DFT results

F_O defect in a-In-Ga-Zn-O with a cation ratio of In:Ga:Zn = 5:1:3, per-site values, averaged | HISS (remark: a learned potential made the glass; not checked against measurements; the sites that gave a value needn't be typical; some of the neutral vacancies are shallow in r2SCAN, and may ionise in a larger cell) | Fermi level, counted upwards from the conduction band minimum, at which the ion takes two electrons and parts into a neutral O vacancy and a distant ion (charge +1) 0.63 eV
F_O defect in a-In-Ga-Zn-O with a cation ratio of In:Ga:Zn = 1:2:1, at an O site with original Ga–O bond lengths of 1.88, 1.93 and 1.98 Å | HSE06 (relaxed in HSE06) (remark: a learned potential made the glass; not checked against measurements; one site in one model) | Fermi level, counted upwards from the conduction band minimum, at which the ion takes two electrons and parts into a neutral O vacancy and a distant ion (charge +1) 0.82 eV
F on O's site in amorphous In-Ga oxide (In:Ga = 1:2), at an O site originally bonded to Ga at 1.82 Å, In at 2.10 Å, In at 2.21 Å | HSE06 (relaxed in HSE06) (remark: a learned potential made the glass; not checked against measurements; one site in one model) | Fermi level, counted upwards from the conduction band minimum, at which the ion takes two electrons and parts into a neutral O vacancy and a distant ion (charge +1) 0.39 eV
F_O defect in a-In-Ga-Zn-O with a cation ratio of In:Ga:Zn = 2:3:1, at an O position whose bonds measured 1.95 and 2.12 Å to Ga and 2.13 and 2.30 Å to In before the defect was created | HSE06 (relaxed in HSE06) (remark: a learned potential made the glass; not checked against measurements; one site in one model) | Fermi level, counted upwards from the conduction band minimum, at which the ion takes two electrons and parts into a neutral O vacancy and a distant ion (charge +1) 0.69 eV
F_O defect in a-In-Ga-Zn-O with a cation ratio of In:Ga:Zn = 1:1:2, originally four-coordinate O site, 2.04 Å to In, 2.07 Å to Zn, 2.10 Å to Zn, 2.17 Å to In | DD-PBE0 (remark: a learned potential made the glass; not checked against measurements; one site in one model) | Fermi level, counted upwards from the conduction band minimum, at which the ion takes two electrons and parts into a neutral O vacancy and a distant ion (charge +1) -0.14 eV
F_O in amorphous In-Zn oxide (In:Zn = 1:2), oxygen position formerly bound to one zinc (1.99 Å) and three indium atoms (2.17, 2.19, 2.35 Å) | DD-PBE0 (remark: a learned potential made the glass; not checked against measurements; one site in one model) | Fermi level, counted upwards from the conduction band minimum, at which the ion takes two electrons and parts into a neutral O vacancy and a distant ion (charge +1) 0.95 eV
F_O in amorphous Ga-Zn oxide (Ga:Zn = 1:1), at an O site with original Ga–O bond lengths of 1.85, 1.86 and 1.87 Å | HSE06 (remark: a learned potential made the glass; not checked against measurements; one site in one model) | Fermi level, counted upwards from the conduction band minimum, at which the ion takes two electrons and parts into a neutral O vacancy and a distant ion (charge +1) -0.31 eV
F on O's site in amorphous InGaZnO4 of low density (4.75 g/cm³), at an O site originally bonded to Ga at 1.83 Å, Ga at 1.85 Å, Zn at 1.90 Å | HSE06 (remark: a learned potential made the glass; not checked against measurements; one site in one model) | Fermi level, counted upwards from the conduction band minimum, at which the ion takes two electrons and parts into a neutral O vacancy and a distant ion (charge +1) 0.46 eV
F_O in amorphous In-Ga oxide (In:Ga = 1:5), at an O site with original Ga–O bond lengths of 1.85, 1.90 and 1.91 Å | HSE06 (remark: a learned potential made the glass; not checked against measurements; one site in one model) | Fermi level, counted upwards from the conduction band minimum, at which the ion takes two electrons and parts into a neutral O vacancy and a distant ion (charge +1) 0.26 eV
F on O's site in amorphous In-Ga oxide (In:Ga = 2:1), at an O site originally bonded to Ga at 1.92 Å, Ga at 1.93 Å, In at 2.12 Å, In at 2.17 Å | DD-PBE0 (remark: a learned potential made the glass; not checked against measurements; one site in one model) | Fermi level, counted upwards from the conduction band minimum, at which the ion takes two electrons and parts into a neutral O vacancy and a distant ion (charge +1) 0.43 eV
Cl_O defect in a-In-Ga-Zn-O with a cation ratio of In:Ga:Zn = 2:1:2, on O site, pre-defect bond distances to Zn/In/In = 1.98/2.08/2.09 Å | r²SCAN (remark: a learned potential made the glass; not checked against measurements; one site in one model) | Fermi level, counted upwards from the conduction band minimum, at which the ion takes two electrons and parts into a neutral O vacancy and a distant ion (charge +1) 0.59 eV
F_O defect in a-In-Ga-Zn-O with a cation ratio of In:Ga:Zn = 1:4:1, at an O site with original Ga–O bond lengths of 1.83, 1.87 and 1.97 Å | HSE06 (relaxed in HSE06) (remark: a learned potential made the glass; not checked against measurements; one site in one model) | Fermi level, counted upwards from the conduction band minimum, at which the ion takes two electrons and parts into a neutral O vacancy and a distant ion (charge +1) 0.38 eV